Computed values

compound; symmetry; system; method; remark; result
Sb4Se5S; -; sheet; DFT-LDA; doubtful: the cell and its end members may not have kept one structure; alloy formation energy referenced to the corresponding Sb2S3 and Sb2Se3 sheets -3.935 meV atom⁻¹
Mg2SnZn3S3Se3; P31m; (10-10) surface, 6.0 Å film; r2SCAN+D3(BJ)-ATM; -; electron affinity 3.52 eV
Cu2Al3; R-3m; Au_Cu, 25% Au-doped; PW91; -; electronic DOS in a window of about ±0.4 eV centered on the Fermi energy 0.306 states/eV per atom
BiSbTe3; R3m; 2D sheet, thickness of 2 layers; DFT-LDA; -; theoretical Eg 0.51 eV